{"formula": "YFe3Pt2", "sg": "P6/mmm", "xc": "PBE", "theoretical density [g/cm3]": 10.95, "E_coh per atom [eV/atom]": 5.42, "electronic DOS g(E_F) [per eV per atom]": 1.06}
{"formula": "Cr3O5", "sg": "C2/c", "xc": "PBE+U", "maximum atomic magnetic moment μ_max [μ_B]": 2.29, "μ_0M_s [T]": 1.14, "absolute spin polarisation at the Fermi level [%]": 100, "FM stabilisation energy against the most favourable competing order [meV per magnetic atom]": 24}